First-principles data

At the transition-state theory with Eckart tunneling on PW6B95-D3(BJ)//ωB97X-D3(BJ) level, the insertion WF6(g) + SiHCl(g) → W(SiHClF)F5(g) (remark: the same calculation in ωB97M-V missed its lab check on rates; may be far slower at low pressure) shows a log10 of the rate constant in cm³ molecule⁻¹ s⁻¹ (100 °C, high-pressure limit) of -16.3, a log10 of the rate constant in cm³ molecule⁻¹ s⁻¹ (200 °C, high-pressure limit) of -15.7, a log10 of the rate constant in cm³ molecule⁻¹ s⁻¹ (300 °C, high-pressure limit) of -15.3 and a log10 of the rate constant in cm³ molecule⁻¹ s⁻¹ (400 °C, high-pressure limit) of -15.0.